First-principles data

With v2-sregTM, we obtain for CoCuPtAl2 (Pmn21) (2 + 2 superlattice) a density of states within about 0.4 eV of the Fermi level of 0.527 states/eV per atom.
Calculations on TaMoRu2Si2 (Pmm2) (2 + 2 superlattice) with HSE06 hybrid DFT yield a density of states within about 0.4 eV of the Fermi level of 0.315 states/eV per atom.
Calculations on InGaAl2N3P (R3m) (1 + 1 superlattice) with GGA-PBEsol yield a density of states within about 0.4 eV of the Fermi level of 0.138 states/eV per atom.
Calculations on AgLaPt2Al2 (P-3m1) with optB88-vdW yield a density of states within about 0.4 eV of the Fermi level of 0.482 states/eV per atom.
Calculations on Cs2MoI3Br3 (P-3m1) (2 + 2 superlattice) with GGA-PBEsol yield a density of states within about 0.4 eV of the Fermi level of 0.423 states/eV per atom, a spin polarisation near the Fermi level of 90.08 % and a largest spin moment on one atom of 1.663 μB.
With vdW-DF-cx, we obtain for Sr2Pt4SnGeSi2 (P-4m2) (1 + 1 superlattice) (remark: doubtful: the cells may differ in a second way, such as a distortion that only some of them made, so their differences needn't come from the stated change) a density of states within about 0.4 eV of the Fermi level of 0.464 states/eV per atom.
Calculations on TiCoB3 (Cmcm) with HSE06 hybrid DFT yield a density of states within about 0.4 eV of the Fermi level of 0.135 states/eV per atom.
With vdW-DF-C09, we obtain for IrGaSi (P2/m) (1 + 1 superlattice) a density of states within about 0.4 eV of the Fermi level of 0.334 states/eV per atom.
Calculations on La2VWN4 (Pmma) (2 + 2 superlattice) with r2SCAN meta-GGA yield a density of states within about 0.4 eV of the Fermi level of 0.344 states/eV per atom.
Calculations on MoNi (Pmma) with WC yield a density of states within about 0.4 eV of the Fermi level of 0.868 states/eV per atom.
With WC, we obtain for Sr4CdInSi2 (Pmm2) (1 + 1 superlattice) a density of states within about 0.4 eV of the Fermi level of 0.590 states/eV per atom.
With WC, we obtain for Ta3Nb3Te2 (R32) (1 + 1 superlattice) a density of states within about 0.4 eV of the Fermi level of 0.538 states/eV per atom.
Calculations on Mg2YSiGe (Cmmm) (1 + 1 superlattice) with HSE06 hybrid DFT yield a density of states within about 0.4 eV of the Fermi level of 0.358 states/eV per atom.
With DFT-LDA, we obtain for BaPt2BiSb (P21/m) a density of states within about 0.4 eV of the Fermi level of 0.527 states/eV per atom.
With DFT-LDA, we obtain for ZrTiSeTe3 (Pm) a density of states within about 0.4 eV of the Fermi level of 0.449 states/eV per atom.
Calculations on MoWCr10 (Pmma) (2 + 2 superlattice) with BEEF-vdW yield a density of states within about 0.4 eV of the Fermi level of 0.789 states/eV per atom.
Calculations on VSe2 (R3m) with r²SCAN+D3(BJ) (remark: doubtful: the average over energy may be far from the value at the Fermi level itself, and can even change the other way) yield a density of states within about 0.4 eV of the Fermi level of 0.478 states/eV per atom.
With vdW-DF2, we obtain for Fe3CoPdPt (P2/m) (2 + 2 superlattice) a density of states within about 0.4 eV of the Fermi level of 0.826 states/eV per atom, a spin polarisation near the Fermi level of -30.03 % and a largest spin moment on one atom of 2.755 μB.
With SCAN, we obtain for LaPdGaN (P4/nmm) a density of states within about 0.4 eV of the Fermi level of 0.311 states/eV per atom.
Calculations on La2Ni2Sn2SiGe (Amm2) (1 + 1 superlattice) with OFR2 yield a density of states within about 0.4 eV of the Fermi level of 0.416 states/eV per atom.
Calculations on SrAuSnPb (Amm2) (1 + 1 superlattice) with N12 (remark: doubtful: it relaxed to a cell whose proportions differ from the given one's by over 8%) yield a density of states within about 0.4 eV of the Fermi level of 0.421 states/eV per atom.
Calculations on LaPdGe2Si (I4mm) with GGA-PBEsol yield a density of states within about 0.4 eV of the Fermi level of 0.282 states/eV per atom.
With GGA-PBEsol, we obtain for Hf2Cu3 (P4/nmm) a density of states within about 0.4 eV of the Fermi level of 0.451 states/eV per atom.
Calculations on SrCaMg4In2O2 (P4/mmm) (2 + 2 superlattice) with AM05 yield a density of states within about 0.4 eV of the Fermi level of 0.337 states/eV per atom.